HSE06-D3(BJ)//r²SCAN+rVV10 run on Si(100)-(2×1), with one F on each dimer atom, etch step (*Si)2(*SiF)SiF + HF(g) → (*Si)(*SiF)SiF2 + *SiH (HF breaking the Si-Si back bond; biaxially strained by -2%), 1.14 nm² cell (remark: its k-points omit Γ, so the gap may be too wide) finished: calculated electronic gap of the starting thin slab model, counting surface states = 1.87 eV, HOMO level of the slab before the etch step (E_vac = 0) = -6.96 eV, E_LUMO − E_vac of the slab before reaction = -5.09 eV, calculated electronic band gap of the thin slab in the transition structure, with surface states included = 1.74 eV, calculated band gap of the thin slab with adsorbed products, including surface states = 1.89 eV
HSE06-D3(BJ)//r²SCAN+rVV10 run on a-SiO2 with 4.1 surface OH sites per nm², etch step (*O)SiF3 + HCOOH(g) → *OH + SiF3(OCHO)(g) (HCOOH breaking the last Si-O back bond; once the site has reacted with 2 HF), scission of the 1.60 Å bond at the Si with starting bonds Si-F 1.56, 1.57, 1.57 Å and Si-O 1.60 Å, in-plane cell area 1.45 nm² (remark: one patch of a glass that a learned potential made; one site of one small amorphous model; the surface is metastable, as it has a lower form) finished: calculated electronic gap of the starting thin slab model, counting surface states = 7.52 eV, HOMO level of the slab before the etch step (E_vac = 0) = -9.15 eV, E_LUMO − E_vac of the slab before reaction = -1.62 eV, calculated E_LUMO − E_HOMO of the reacted thin slab (surface states counted, any gas product removed) = 7.49 eV, top of the slab's occupied states relative to vacuum at the end of the step, with any evolved gas removed = -9.04 eV, position of the slab's lowest empty electronic level after the step and loss of any gaseous product (vacuum level set to zero) = -1.55 eV